Computed values

theta-alumina, N–vacancy complex (N_O–V_Al), charge 0, spin 1, on the Al site with 4 O at a mean 1.77 Å and the O site with 3 Al at a mean 1.83 Å, about Cs symmetry, nucleus: Al with 6 O at 1.84 to 2.02 Å, 2.64 Å from the atom with the most spin, mean of 2 alike by PBEsol on HSE06 geometries (remark: the isotropic part lacks core polarization) => isotropic ²⁷Al hyperfine coupling a 27.8 MHz, axial ²⁷Al hyperfine coupling b (A∥ = a + 2b) 2.45 MHz
aluminum nitride, Sb on the N site, charge -1, spin 1/2, about Cs symmetry, nucleus: Al with 3 N at 1.92 to 1.93 Å, 1 Sb at 2.41 Å and 2 Al at 2.61 to 2.63 Å, with the most spin by HSE06 hybrid DFT (remark: the isotropic part lacks core polarization) => isotropic ²⁷Al hyperfine coupling a 322 MHz, axial ²⁷Al hyperfine coupling b (A∥ = a + 2b) 29.8 MHz